{"compound": "CHCHCHCCHO adsorbed on Cu(111)", "method": "rev-vdW-DF2", "closest C(ads)–Cu(surf) contact [Å]": 2.05, "closest O(ads)–Cu(surf) contact [Å]": 2.01, "longest C–C bond in the adsorbed species [Å]": 1.44, "carbon–oxygen bond length in the adsorbate [Å]": 1.26}